formula & space group & method & net moment [μB per atom] \\
\hline
tetragonal Be2 Mn1 P2 & No. 115 & r²SCAN+rVV10 & 0.00 \\
Li4SnS4 & I-42m & r²SCAN+rVV10 & 0.00 \\
monoclinic Cu1 La2 O6 Ti1 & No. 14 & r2SCAN & 0.00 \\
triclinic Bi1 Lu1 O4 & No. 2 & r2SCAN & 0.00 \\